Calculated properties

Q: What does optB88-vdW//rev-vdW-DF2 give for MoCl3 on Mo/N-terminated β-Mo2N(001) (remark: the same calculation in rev-vdW-DF2 missed its lab check; some starts fell apart, so it may be short-lived)?
A: The adsorption energy (negative if bound) is -5.29 eV and the formation energy (against Mo(s), HCl(g) and H2(g)) is -4.50 eV.

Task: estimate the r2SCAN result for a titanium dopant on a lanthanum site in hexagonal lanthanum oxide (P-3m1) (ground-state configuration in each charge state) (remark: one charge would lose its carrier to a band; not checked against measurements).
Answer: transition level above valence band (+2/+1) -0.07 eV, pressure coefficient of the transition level's height above the valence band (+2/+1) -13 meV/GPa and pressure coefficient of the transition level's depth below the conduction band (+2/+1) 15 meV/GPa